First-principles data

In2AlAs3 [P3m1]; LDA; formation energy: -0.27 eV/atom
MnNBr [P-6m2]; LDA (remark: not the ground state); volume: 16.6 Å³/atom
AlInAsSb [Pmm2]; GGA-PBEsol; density: 4.930 g/cm³; mean distance to the nearest neighbour: 2.584 Å; lattice constant a: 4.297 Å; lattice constant b: 4.341 Å; lattice constant c: 6.111 Å; mean distance from the As site to its 4 nearest neighbours: 2.585 Å
GaBPSb [P3m1], -0.8% biaxial strain in the (10-10) plane; HSE06@PBE; theoretical band gap: 1.12 eV